Compound & Space group & Case & Method & Theoretical E$_g$ [eV] \\
\hline
ullmannite-type IrSbSe & - & - & DFT-LDA & 1.18 \\
(110)-oriented monoclinic Zr$_3$Ba$_2$O$_8$ surface & C2/m & slab thickness = 5.7 Å & HSEsol & 4.76 \\
(10$\bar{1}$1)-oriented rhombohedral Ni$_2$CoFe$_2$ surface & R$\bar{3}$m & slab thickness = 8.6 Å & BEEF-vdW & 0.00 \\
(101)-oriented tetragonal FeTi$_2$ surface & I4/mmm & slab thickness = 8.4 Å & HSE06 hybrid DFT & 0.00 \\